1. L10 AuCu (space group P4/mmm), (110) surface, 10.1 Å film: DFT-LDA (remark: doubtful: it includes the strain energy of another functional's geometry) E_surf 1.6 J m⁻²
2. Mo4S3Te5 (space group Pm), neutral interstitial molybdenum, 24-atom cell: rev-vdW-DF2 largest displacement of a host atom 0.242 Å